Formula  Space group  Functional  Result
barium nickel fluoride BaNi2F6  P-31m  r2SCAN+U  electron effective mass in the ab plane 13 mₑ; effective electron mass in the c direction 11 mₑ
thallium titanium chloride TlTi2Cl6  C2/m  r2SCAN+U+rVV10  electron effective mass me* along the a direction 3.4 mₑ; me* along b 3.8 mₑ
BaAcSbTe  R3m  r2SCAN+rVV10  electron effective mass in the ab plane 0.31 mₑ; effective electron mass in the c direction 0.32 mₑ
lithium molybdenum oxide Li4Mo5O17  P-1  r²SCAN  electron effective mass m* along a direction tilted 23° from the reciprocal axis b* 35 mₑ; electron effective mass me* at 9° from c 48 mₑ
Li2MnTiO4  I-4m2  r2SCAN+U  electron effective mass in the ab plane 0.63 mₑ
TlC4O2F2  P-1  r²SCAN  electron effective mass at 16° from [111] 0.63 mₑ; electron effective mass along a direction 29° from [100] 1.9 mₑ; electron effective mass at 2° from [11−1] 2.4 mₑ
LiCa2HgF8  P-1  r²SCAN  electron effective mass at 2° from [1−10] 4.0 mₑ; electron effective mass at 24° from [110] 28 mₑ
C4H4N4O  P21/c  r2SCAN+rVV10  me* along b 5.5 mₑ; electron effective mass along a direction 4° from [100] 12 mₑ; electron effective mass at 4° from the normal to the ab plane 42 mₑ
DyBi2O4Cl  P4/mmm  r²SCAN  electron effective mass in the ab plane 0.25 mₑ; effective electron mass in the c direction 0.45 mₑ
Li3CeSe3  R-3  r²SCAN  electron effective mass in the ab plane 40 mₑ
KCd4SbP2  R-3m  r2SCAN+rVV10  electron effective mass in the ab plane 0.090 mₑ; effective electron mass in the c direction 0.29 mₑ
CaYAuTe3  Cmcm  r2SCAN+rVV10  electron effective mass me* along the a direction 0.33 mₑ; me* along b 1.3 mₑ; effective electron mass in the c direction 1.7 mₑ